{"formula": "Bi2CaS4", "sg": "R-3m, No. 166", "xc": "rVV10", "remark": "without LO-TO splitting", "top zone-centre optical mode [cm^-1]": 264}
{"formula": "AgAu4Pt", "sg": "Cmc21, No. 36", "xc": "PET-OMAD-S (machine-learned potential)", "remark": "without LO-TO splitting", "top zone-centre optical mode [cm^-1]": 165}
{"formula": "AlIn2ScN4", "sg": "R3m, No. 160", "xc": "GGA-PBEsol", "remark": "without LO-TO splitting", "top zone-centre optical mode [cm^-1]": 648}
{"formula": "Ni4Pd3", "sg": "R3m, No. 160", "xc": "GGA-PBEsol", "remark": "without LO-TO splitting", "top zone-centre optical mode [cm^-1]": 290}
{"formula": "Zn4CdMgO6", "sg": "C2/m, No. 12", "xc": "MACE-MPA-0 (machine-learned potential)", "remark": "without LO-TO splitting", "top zone-centre optical mode [cm^-1]": 517}
{"formula": "Mo3Ta2", "sg": "R-3m, No. 166", "xc": "EAM (force field)", "remark": "without LO-TO splitting", "top zone-centre optical mode [cm^-1]": 237}
{"formula": "LaPdAuSn2", "sg": "P21/m", "xc": "PET-OMat-S (machine-learned potential)", "remark": "without LO-TO splitting", "top zone-centre optical mode [cm^-1]": 197}
{"formula": "GaAu2BaGe", "sg": "P4/nmm, No. 129", "xc": "GGA-PBEsol", "remark": "without LO-TO splitting", "top zone-centre optical mode [cm^-1]": 174}